First-principles data

Compound; Space group; Case; Functional; Remark; Result; experimental value
V6GaGe; Pm-3; +2% equibiaxial strain in (001); MACE-MPA-0 (machine-learned potential); -; "energy relative to the unstrained cell 5.617 meV/atom; mean in-plane stress, positive in tension 3.793 GPa"; -
Ga8P7Sb; Cm; uniaxial strain ∥ [010]: +4.5%; PBE; -; "lattice constant a 26.71 Å; lattice constant b 4.121 Å; lattice constant c 6.739 Å; density 4.147 g/cm³; mean distance to the nearest neighbour 2.402 Å; shortest distance from P to its first shell of neighbours 2.343 Å"; -
K2CO3; P6_3/mmc; -; r²SCAN; -; mean electron mass 0.60 electron masses; -
Li2PdO2; Immm; -; PBEsol; -; bulk modulus 100 GPa; -
perovskite-type Mn4C; Pm-3m; -; optB86b-vdW; doubtful; net moment 0.0 μB per atom; -
zinc blende ZnS; F-43m; uniaxially strained by +1.6% along [001], zero transverse strain; PET-OMAD-S (machine-learned potential); -; "energy relative to the unstrained cell 1.594 meV/atom; uniaxial stress, positive in tension 1.633 GPa"; -
GeO2; Pa-3; -; PBE0@PBE; -; calculated smallest direct gap 3.443 eV; GeO2 (rutile, P42/mnm): band gap 4.68 eV
TaNbO5; Cm; -1.5% biaxial strain in the (001) plane; PBE; -; calculated band gap 3.0 eV; -